chalcopyrite CuInSe2 (I-42d), +2.4% biaxial strain in the (110) plane, other dimensions held
functional: hybrid DFT (HSE06)
calculated bandgap energy: 0.72 eV
experiment: unstrained CuInSe2 (chalcopyrite, I-42d): band gap = 1.02 eV (approximate)

TaNb2RuN4 (P3m1)
functional: AM05
calculated bandgap energy: 0.00 eV